## AgBiPtTe3 in Pnma
r²SCAN+rVV10 results
4d-projected electron count per Ag site in the occupied bands: 9.8
occupied Ag 4d band center relative to the Fermi level: -4.88 eV
6s-projected electron count per Bi site in the occupied bands: 1.9
occupied Bi 6s band center relative to the Fermi level: -11.20 eV
6p-projected electron count per Bi site in the occupied bands: 2.8
occupied Bi 6p band center relative to the Fermi level: -3.61 eV

## ZnBr2·2H2O in Immm
r²SCAN+rVV10 shifted to the HSE06 gap results
static refractive index n(0): 1.70
ε∞: 2.89
refractive index n (λ = 589 nm): 1.73
long-wavelength birefringence: 0.026
birefringence (λ = 589 nm): 0.026
Abbe number (νd): 36